Computed values

compound; symmetry; method; lattice constant a [Å]; lattice constant c [Å]; mass density [g cm⁻³]; mean NN distance [Å]
Ir₂CuZn; P4mm; PBEsol; 2.708; 7.238; 16.06; 2.608